First-principles data

| compound | system | theory | remark | quadrupole coupling C_Q of ¹⁷O [MHz] |
|---|---|---|---|---|
| a-InGaZnO4 (low density, 5.24 g/cc) | O atom (bonded to 1 In, 1 Ga and 1 Zn at 1.80 to 2.19 Å), sample 5, generated by quenching, no defect introduced | r2SCAN with semicore states | such values missed their lab check; a learned potential made the glass | -3.41 |